ThCr2Si2-type LaNi2As2 was studied in DFT-r2SCAN, where its net spin moment equals 0.00 Bohr magnetons per atom.

Lu8Zr2V2Mo3Fe15 (R-3m, No. 166) was studied in DFT-r2SCAN, where its net spin moment equals 0.00 Bohr magnetons per atom.

Tl2Au4Se3 (Pmmn, No. 59) was studied in DFT-r2SCAN, where its net spin moment equals 0.00 Bohr magnetons per atom.

Ba3YN3 (Cmc21) was studied in r2SCAN+rVV10, where its net spin moment equals 0.00 Bohr magnetons per atom.

Rb6Ba14P6SI14 (P-3) was studied in DFT-r2SCAN, where its net spin moment equals 0.00 Bohr magnetons per atom.

Within DFT-PBEsol, MoMn5C3 (Cm, No. 8) is found to have a net spin moment of 0.84 Bohr magnetons per atom.

CdSnSb2 (P21/c, No. 14) was studied in r2SCAN+rVV10, where its net spin moment equals 0.00 Bohr magnetons per atom.

Within r2SCAN+rVV10, Cs2HgS2 (I4/mmm) is found to have a net spin moment of 0.00 Bohr magnetons per atom.